Simulation summary

Q: What does DFT (PBEsol) give for ordered Na0.5Li0.5S (space group #194)?
A: The elastic constant C33 is 77.49 GPa, the elastic constant C44 is 2.24 GPa and the Poisson's ratio (Hill average) is 0.403.

Task: estimate the PET-OMat-S (machine-learned potential) result for InBi2Ga3N6 (space group P31m).
Answer: volume 15.3 Å³ per atom

Q: What does DFT (r2SCAN) give for ordered Sc0.5Ga0.5N (space group #156)?
A: The volume is 13.0 Å³ per atom.

Q: What does DFT (PBE) give for InCrO3 (space group Pna21) (no spin)?
A: The lattice constant a is 5.290 Å, the lattice constant b is 5.289 Å, the lattice constant c is 7.501 Å, the density is 6.799 g/cm³ and the mean distance to the nearest neighbour is 2.000 Å.